{"compound": "RuAl", "space_group": "Pm-3m, No. 221", "system": "disorder due to antisite defects, chemical long-range order 0.75 on a scale from 0 for random to 1 for ordered", "method": "GGA-PBEsol", "minimum interatomic distance r_min for Al-Al pairs [Å]": 2.57, "minimum interatomic distance r_min for Al-Ru pairs [Å]": 2.44, "minimum interatomic distance r_min for Ru-Ru pairs [Å]": 2.44}
{"compound": "Re2Al", "space_group": "I4/mmm, No. 139", "system": "Re randomly substituted for Al, defect-to-lattice-site ratio 6.2:100, corresponding to 19% of the aluminum positions", "method": "GGA-PBEsol", "minimum interatomic distance r_min for Al-Al pairs [Å]": 2.82, "minimum interatomic distance r_min for Al-Re pairs [Å]": 2.51, "minimum interatomic distance r_min for Re-Re pairs [Å]": 2.54}